Calculated properties

[ωB97X-D3(BJ)] transition state for the gas-phase addition reaction WOF4 + H2 → WH(OH)F4, singlet path: unsigned imaginary frequency νi = 1562 cm⁻¹, length of the additional W-H bond between the two reactants = 1.91 Å, W–H Mayer BO (additional inter-reactant bond) = 0.25, Hirshfeld fragment charge (first reactant) = -0.09 e
[ωB97X-D3(BJ)] transition state for the gas-phase addition reaction OsO4 + CH4 → OsO2(CH3O)(OH), singlet path: unsigned imaginary frequency νi = 1350 cm⁻¹, length of the additional Os-C bond between the two reactants = 3.27 Å, Os–C Mayer BO (additional inter-reactant bond) = 0.21, Hirshfeld fragment charge (first reactant) = -0.17 e
[ωB97X-D3(BJ)] transition state of the gas-phase abstraction Co(tmeda)Cl2 + H → Co(tmeda)Cl + HCl, triplet path; tmeda: tetramethylethylenediamine: unsigned imaginary frequency νi = 34 cm⁻¹, length of the additional Co-H bond between the two reactants = 1.76 Å, Co–H Mayer BO (additional inter-reactant bond) = 0.22, Hirshfeld fragment charge (first reactant) = -0.09 e, total spin population on the atoms of the first reactant = 2.01
[ωB97X-D3(BJ)] transition state of the gas-phase reaction Hf(CH3)2Cp2 + Si(OH)2(OSiH3)2 → Hf(OSi(OH)(OSiH3)2)(CH3)Cp2 + CH4, singlet path; second reactant: a molecular model of a geminal silanol; surface modeled: silica: unsigned imaginary frequency νi = 398 cm⁻¹, length of the additional Hf-H bond between the two reactants = 2.21 Å, Hf–H Mayer BO (additional inter-reactant bond) = 0.13, Hirshfeld fragment charge (first reactant) = 0.07 e
[ωB97X-D3(BJ)] transition state of the gas-phase oxidative addition Ir(MeCp) + CH3OH → IrH(CH3O)(MeCp), triplet path: unsigned imaginary frequency νi = 1346 cm⁻¹, Hirshfeld fragment charge (first reactant) = 0.03 e, total spin population on the atoms of the first reactant = 1.68
[ωB97X-D3(BJ)] the transition state of the gas-phase protolysis RuOF4 + N2H4 → RuO(NH2NH)F3 + HF, singlet path: unsigned imaginary frequency νi = 773 cm⁻¹, Hirshfeld fragment charge (first reactant) = -0.29 e
[ωB97X-D3(BJ)] transition state of the gas-phase oxidative addition CoCp(CO) + CH4 → CoH(CH3)Cp(CO), singlet path: unsigned imaginary frequency νi = 815 cm⁻¹, Hirshfeld fragment charge (first reactant) = 0.03 e
[ωB97X-D3(BJ)] MoO2F2 + CH3OH → MoO2(CH3O)F + HF TS (protolysis, gas phase), singlet path: unsigned imaginary frequency νi = 495 cm⁻¹, Hirshfeld fragment charge (first reactant) = -0.09 e